Simulation summary

## Na2CdSnSe4 [I-4]
MACE-MPA-0 (machine-learned potential) results
elastic constant C<sub>44</sub>: 11.38 GPa
polycrystalline Poisson's ratio ν (Hill average): 0.373
polycrystalline longitudinal elastic wave velocity v<sub>l</sub>: 3.063 km s⁻¹
polycrystalline transverse sound velocity: 1.380 km s⁻¹
Debye temperature from elastic constants: 146.5 K

## Au<sub>4</sub>PtNi<sub>3</sub> [R-3m]
EAM (force field) results
elastic constant C<sub>44</sub>: 40.40 GPa
highest Γ-point phonon frequency of the simulation cell: 198.9 1/cm
E<sub>mix</sub> (ref. PtAu and NiAu, both R-3m): -7.326 meV/atom
polycrystalline Poisson's ratio ν (Hill average): 0.384
polycrystalline longitudinal elastic wave velocity v<sub>l</sub>: 3.657 km s⁻¹
polycrystalline transverse sound velocity: 1.589 km s⁻¹

## ZnLiSH [R-3m]
PET-MAD-S 1.6 (machine-learned potential) results
elastic constant C<sub>44</sub>: 23.88 GPa
polycrystalline Poisson's ratio ν (Hill average): 0.263
polycrystalline longitudinal elastic wave velocity v<sub>l</sub>: 4.936 km s⁻¹
polycrystalline transverse sound velocity: 2.799 km s⁻¹
Debye temperature from elastic constants: 381.3 K

## hR24-tungsten triboride [R-3m]
PET-OMAD-S (machine-learned potential) results
elastic constant C<sub>44</sub>: 223.2 GPa
polycrystalline Poisson's ratio ν (Hill average): 0.201
polycrystalline longitudinal elastic wave velocity v<sub>l</sub>: 7.366 km s⁻¹
polycrystalline transverse sound velocity: 4.505 km s⁻¹
Debye temperature from elastic constants: 709.0 K

## HgCuAgGeS<sub>4</sub> [I-4]
DFT-PBEsol results
elastic constant C<sub>44</sub>: 30.47 GPa
polycrystalline Poisson's ratio ν (Hill average): 0.360
polycrystalline longitudinal elastic wave velocity v<sub>l</sub>: 4.242 km s⁻¹
polycrystalline transverse sound velocity: 1.983 km s⁻¹
Debye temperature from elastic constants: 241.4 K

## AlRuTa [P-62m]
SevenNet-0 (machine-learned potential) results
elastic constant C<sub>44</sub>: 36.70 GPa
polycrystalline Poisson's ratio ν (Hill average): 0.414
polycrystalline longitudinal elastic wave velocity v<sub>l</sub>: 4.617 km s⁻¹
polycrystalline transverse sound velocity: 1.772 km s⁻¹
Debye temperature from elastic constants: 238.4 K

## Al<sub>2</sub>NbNi [P4/mmm]
PET-OMAD-S (machine-learned potential) results
elastic constant C<sub>44</sub>: 96.85 GPa
polycrystalline Poisson's ratio ν (Hill average): 0.283
polycrystalline longitudinal elastic wave velocity v<sub>l</sub>: 6.581 km s⁻¹
polycrystalline transverse sound velocity: 3.621 km s⁻¹
Debye temperature from elastic constants: 495.4 K

## Al<sub>3</sub>ZnLa<sub>2</sub> [R-3m]
PET-MAD-S 1.6 (machine-learned potential) results
elastic constant C<sub>44</sub>: 38.24 GPa
polycrystalline Poisson's ratio ν (Hill average): 0.270
polycrystalline longitudinal elastic wave velocity v<sub>l</sub>: 4.285 km s⁻¹
polycrystalline transverse sound velocity: 2.406 km s⁻¹
Debye temperature from elastic constants: 284.3 K

## Y<sub>2</sub>SiSe [I4<sub>1</sub>/amd]
MACE-MPA-0 (machine-learned potential) results
elastic constant C<sub>44</sub>: 28.54 GPa
polycrystalline Poisson's ratio ν (Hill average): 0.229
polycrystalline longitudinal elastic wave velocity v<sub>l</sub>: 5.135 km s⁻¹
polycrystalline transverse sound velocity: 3.045 km s⁻¹
Debye temperature from elastic constants: 344.2 K

## Hg<sub>2</sub>ZnTe<sub>3</sub> [I-4m2]
PET-MAD-S 1.6 (machine-learned potential) results
elastic constant C<sub>44</sub>: 22.78 GPa
polycrystalline Poisson's ratio ν (Hill average): 0.335
polycrystalline longitudinal elastic wave velocity v<sub>l</sub>: 2.969 km s⁻¹
polycrystalline transverse sound velocity: 1.479 km s⁻¹
Debye temperature from elastic constants: 154.0 K

## Sc2ZrZn [P4/mmm]
PET-MAD-S 1.6 (machine-learned potential) results
elastic constant C<sub>44</sub>: 51.73 GPa
polycrystalline Poisson's ratio ν (Hill average): 0.274
polycrystalline longitudinal elastic wave velocity v<sub>l</sub>: 4.839 km s⁻¹
polycrystalline transverse sound velocity: 2.702 km s⁻¹
Debye temperature from elastic constants: 322.4 K

## Nb<sub>2</sub>W<sub>4</sub>C<sub>3</sub>Si<sub>3</sub> [P3m1]
PET-MAD-S 1.6 (machine-learned potential) results
elastic constant C<sub>44</sub>: 170.0 GPa
polycrystalline Poisson's ratio ν (Hill average): 0.284
polycrystalline longitudinal elastic wave velocity v<sub>l</sub>: 5.935 km s⁻¹
polycrystalline transverse sound velocity: 3.258 km s⁻¹
Debye temperature from elastic constants: 460.5 K

## antifluorite Rh<sub>2</sub>As
DFT (r2SCAN) results
elastic constant C<sub>44</sub>: 56.31 GPa
polycrystalline Poisson's ratio ν (Hill average): 0.333
polycrystalline longitudinal elastic wave velocity v<sub>l</sub>: 5.589 km s⁻¹
polycrystalline transverse sound velocity: 2.799 km s⁻¹
Debye temperature from elastic constants: 375.6 K

## MgAg2SiS4 [I-4]
PET-MAD-S 1.6 (machine-learned potential) results
elastic constant C<sub>44</sub>: 18.89 GPa
polycrystalline Poisson's ratio ν (Hill average): 0.382
polycrystalline longitudinal elastic wave velocity v<sub>l</sub>: 4.546 km s⁻¹
polycrystalline transverse sound velocity: 1.989 km s⁻¹
Debye temperature from elastic constants: 239.7 K

## CaZnCu [P4/nmm]
MACE-MPA-0 (machine-learned potential) results
elastic constant C<sub>44</sub>: 26.11 GPa
polycrystalline Poisson's ratio ν (Hill average): 0.303
polycrystalline longitudinal elastic wave velocity v<sub>l</sub>: 3.753 km s⁻¹
polycrystalline transverse sound velocity: 1.995 km s⁻¹
Debye temperature from elastic constants: 240.2 K

## AlRu<sub>3</sub>Mo<sub>4</sub> [P4/mmm]
PET-OMAD-S (machine-learned potential) results
elastic constant C<sub>44</sub>: 139.7 GPa
polycrystalline Poisson's ratio ν (Hill average): 0.327
polycrystalline longitudinal elastic wave velocity v<sub>l</sub>: 6.014 km s⁻¹
polycrystalline transverse sound velocity: 3.053 km s⁻¹
Debye temperature from elastic constants: 418.1 K

## PdNbS<sub>2</sub> [P-6m2]
PET-OMat-S (machine-learned potential) results
elastic constant C<sub>44</sub>: 18.37 GPa
polycrystalline Poisson's ratio ν (Hill average): 0.341
polycrystalline longitudinal elastic wave velocity v<sub>l</sub>: 4.874 km s⁻¹
polycrystalline transverse sound velocity: 2.394 km s⁻¹
Debye temperature from elastic constants: 303.3 K

## CdHf [P4/nmm]
PET-OMAD-S (machine-learned potential) results
elastic constant C<sub>44</sub>: 61.98 GPa
polycrystalline Poisson's ratio ν (Hill average): 0.275
polycrystalline longitudinal elastic wave velocity v<sub>l</sub>: 3.478 km s⁻¹
polycrystalline transverse sound velocity: 1.939 km s⁻¹
Debye temperature from elastic constants: 234.2 K

## ordered Rb<sub>0.5</sub>Na<sub>2.5</sub>P [P3m1]
PET-OMat-S (machine-learned potential) results
elastic constant C<sub>44</sub>: 8.99 GPa
polycrystalline Poisson's ratio ν (Hill average): 0.230
polycrystalline longitudinal elastic wave velocity v<sub>l</sub>: 3.868 km s⁻¹
polycrystalline transverse sound velocity: 2.292 km s⁻¹
Debye temperature from elastic constants: 249.6 K

## ZnAu<sub>6</sub>Mo [P4/mmm]
MACE-MPA-0 (machine-learned potential) results
elastic constant C<sub>44</sub>: 33.00 GPa
polycrystalline Poisson's ratio ν (Hill average): 0.413
polycrystalline longitudinal elastic wave velocity v<sub>l</sub>: 3.186 km s⁻¹
polycrystalline transverse sound velocity: 1.224 km s⁻¹
Debye temperature from elastic constants: 159.4 K

## CuPdPO [P4/nmm]
MACE-MPA-0 (machine-learned potential) results
elastic constant C<sub>44</sub>: 21.92 GPa
polycrystalline Poisson's ratio ν (Hill average): 0.352
polycrystalline longitudinal elastic wave velocity v<sub>l</sub>: 4.892 km s⁻¹
polycrystalline transverse sound velocity: 2.340 km s⁻¹
Debye temperature from elastic constants: 314.0 K

## MgMoRh2 [P4/mmm]
PET-OMAD-S (machine-learned potential) results
elastic constant C<sub>44</sub>: 119.0 GPa
polycrystalline Poisson's ratio ν (Hill average): 0.265
polycrystalline longitudinal elastic wave velocity v<sub>l</sub>: 5.617 km s⁻¹
polycrystalline transverse sound velocity: 3.176 km s⁻¹
Debye temperature from elastic constants: 431.5 K

## HgMg3S2Te2 [P3m1]
SevenNet-l3i5 (machine-learned potential) results
elastic constant C<sub>44</sub>: 13.42 GPa
polycrystalline Poisson's ratio ν (Hill average): 0.337
polycrystalline longitudinal elastic wave velocity v<sub>l</sub>: 3.755 km s⁻¹
polycrystalline transverse sound velocity: 1.863 km s⁻¹
Debye temperature from elastic constants: 202.0 K

## CdAg<sub>2</sub>GeTe<sub>4</sub> [I-42m]
DFT (LDA) results
elastic constant C<sub>44</sub>: 18.57 GPa
highest Γ-point phonon frequency of the simulation cell: 223.3 1/cm
polycrystalline Poisson's ratio ν (Hill average): 0.386
polycrystalline longitudinal elastic wave velocity v<sub>l</sub>: 3.359 km s⁻¹
polycrystalline transverse sound velocity: 1.450 km s⁻¹
Debye temperature from elastic constants: 155.4 K

## CoMn<sub>3</sub> [Pm-3m]
DFT-PBEsol results
remark: doubtful
elastic constant C<sub>44</sub>: 237.1 GPa
polycrystalline Poisson's ratio ν (Hill average): 0.283
polycrystalline longitudinal elastic wave velocity v<sub>l</sub>: 7.555 km s⁻¹
polycrystalline transverse sound velocity: 4.157 km s⁻¹
Debye temperature from elastic constants: 636.5 K

## NaCuS [P63/mmc]
PET-OMAD-S (machine-learned potential) results
elastic constant C<sub>44</sub>: 15.69 GPa
polycrystalline Poisson's ratio ν (Hill average): 0.282
polycrystalline longitudinal elastic wave velocity v<sub>l</sub>: 4.646 km s⁻¹
polycrystalline transverse sound velocity: 2.558 km s⁻¹
Debye temperature from elastic constants: 326.0 K

## Sb<sub>3</sub>O<sub>4</sub>Br [P4/mmm]
MACE-MPA-0 (machine-learned potential) results
elastic constant C<sub>44</sub>: 7.52 GPa
polycrystalline Poisson's ratio ν (Hill average): 0.301
polycrystalline longitudinal elastic wave velocity v<sub>l</sub>: 3.642 km s⁻¹
polycrystalline transverse sound velocity: 1.942 km s⁻¹
Debye temperature from elastic constants: 251.0 K

## VWSi<sub>4</sub> [P4/nmm]
PET-OMat-S (machine-learned potential) results
elastic constant C<sub>44</sub>: 175.3 GPa
polycrystalline Poisson's ratio ν (Hill average): 0.200
polycrystalline longitudinal elastic wave velocity v<sub>l</sub>: 7.239 km s⁻¹
polycrystalline transverse sound velocity: 4.433 km s⁻¹
Debye temperature from elastic constants: 615.0 K

## TiRh4 [I4/mmm]
MACE-MPA-0 (machine-learned potential) results
elastic constant C<sub>44</sub>: 92.07 GPa
polycrystalline Poisson's ratio ν (Hill average): 0.334
polycrystalline longitudinal elastic wave velocity v<sub>l</sub>: 5.511 km s⁻¹
polycrystalline transverse sound velocity: 2.754 km s⁻¹
Debye temperature from elastic constants: 378.4 K

## SnAl<sub>2</sub>MgO<sub>6</sub> [R3]
rigid-ion Morse (force field) results
elastic constant C<sub>44</sub>: 79.56 GPa
polycrystalline Poisson's ratio ν (Hill average): 0.293
polycrystalline longitudinal elastic wave velocity v<sub>l</sub>: 8.069 km s⁻¹
polycrystalline transverse sound velocity: 4.367 km s⁻¹
Debye temperature from elastic constants: 678.9 K

## HgCd3SeTe3 [P3m1]
DFT-PBEsol results
elastic constant C<sub>44</sub>: 11.50 GPa
polycrystalline Poisson's ratio ν (Hill average): 0.359
polycrystalline longitudinal elastic wave velocity v<sub>l</sub>: 3.101 km s⁻¹
polycrystalline transverse sound velocity: 1.456 km s⁻¹
Debye temperature from elastic constants: 152.5 K

## AgPt<sub>3</sub>Ru<sub>2</sub> [P4/mmm]
MACE-MPA-0 (machine-learned potential) results
elastic constant C<sub>44</sub>: 88.69 GPa
polycrystalline Poisson's ratio ν (Hill average): 0.310
polycrystalline longitudinal elastic wave velocity v<sub>l</sub>: 4.576 km s⁻¹
polycrystalline transverse sound velocity: 2.402 km s⁻¹
Debye temperature from elastic constants: 322.5 K